First-principles data

non-crystalline SiO₂, one H2O molecule, most favorable site in one cell, center to nearest glass atom 1.93 Å before insertion, shortest contact after insertion 1.65 Å for H–O, no thermal motion by r2SCAN+rVV10 (remark: a learned potential made the glass) => 7th highest harmonic frequency of the guest (host atoms fixed) 470 cm⁻¹, 8th highest harmonic frequency of the guest (host atoms fixed) 310 cm⁻¹, 9th highest harmonic frequency of the guest (host atoms fixed) 220 cm⁻¹